First-principles data

With r2SCAN, we obtain for Ti3SiO8 (space group I-42m) a highest zone-centre vibrational wavenumber excluding the longitudinal-optical (LO) shift of 895 cm-1, a dS/dΩ of the strongest Raman line within 120–400 cm⁻¹ of 307.7 10⁻⁹ per cm and steradian, a Raman area ratio A_peak/A_total (strongest peak within 120–400 cm⁻¹ over full spectrum) of 16 % and a Raman efficiency summed over all non-longitudinal modes between 120 and 400 cm⁻¹ of 990.9 10⁻⁹ per cm and steradian.
With r2SCAN, we obtain for a (10-10) slab of InN2Y3 (space group #194) an electron work function of 2.90 eV.